Calculated properties

- V2WO8 in Cm: r²SCAN shear elastic modulus 49 GPa, Young modulus 126 GPa
- Th4PdAg in I422: r²SCAN+rVV10 shear elastic modulus 25 GPa, Young modulus 67 GPa
- CsY3O5 in Pnma: r²SCAN+rVV10 shear elastic modulus 34 GPa, Young modulus 90 GPa
- In2GeSe in I-42d: PBEsol shear elastic modulus 20 GPa, Young modulus 52 GPa
- KZn4SbO7 in P63mc: r²SCAN shear elastic modulus 52 GPa, Young modulus 139 GPa
- BaCaGe in Pnma: r²SCAN+rVV10 shear elastic modulus 20 GPa, Young modulus 51 GPa
- Hf2TiCo2Si3 in Cmcm: r²SCAN shear elastic modulus 109 GPa, Young modulus 270 GPa
- CrWO4 in C2/m: r²SCAN shear elastic modulus 129 GPa, Young modulus 332 GPa
- Mn2FePb3 in Cmmm: r²SCAN shear elastic modulus 30 GPa, Young modulus 77 GPa
- CoAl35As36 in P-3m1: r²SCAN shear elastic modulus 44 GPa, Young modulus 114 GPa
- Ga4SnO8 in C2/m: r²SCAN+rVV10 shear elastic modulus 73 GPa, Young modulus 191 GPa
- beta-LiAsSe2: r²SCAN+rVV10 shear elastic modulus 18 GPa, Young modulus 43 GPa
- LaMnSbO in P4/nmm: r²SCAN+rVV10 shear elastic modulus 39 GPa, Young modulus 98 GPa
- CaMgSi in Pnma: r²SCAN shear elastic modulus 44 GPa, Young modulus 104 GPa
- Ag2ZnSiTeS3 in Cm: r²SCAN+rVV10 shear elastic modulus 19 GPa, Young modulus 51 GPa
- CaV3O8 in C2/m: r²SCAN shear elastic modulus 40 GPa, Young modulus 102 GPa